Q: What does DFT (r2SCAN) give for Y3MnS6 (Cmc21)?
A: The mean electron effective mass is 6.30 m_e.

Task: estimate the r²SCAN+rVV10 result for C6H10N4O6 (C2/c).
Answer: mean electron effective mass 20.00 m_e

Q: What does r²SCAN+rVV10 give for C4H14O8P2Zn (C2/c)?
A: The mean electron effective mass is 1.10 m_e.

Task: estimate the DFT (r2SCAN) result for Li6AtBr5 (C2/m).
Answer: mean electron effective mass 0.35 m_e